Computed values

Q: What does r2SCAN meta-GGA give for SiO2: α-quartz with 3 O added, in charge state −2, structure dc149e?
A: The E − E_initial is -1.07 eV.

Task: estimate the HSE06 hybrid DFT result for Ge2N2S [Cmc2_1].
Answer: calculated E_g (direct) 4.00 eV, ρ_calc 4.31 g/cm³ and decomposition energy (negative if stable) 50 meV atom⁻¹

Task: estimate the r2SCAN meta-GGA result for ReIr [Pmma].
Answer: ΔH_f -0.32 eV/atom

Task: estimate the r2SCAN meta-GGA result for PrAg2Ge2 (1 0 3) [I4/mmm].
Answer: vacuum work function 4.00 eV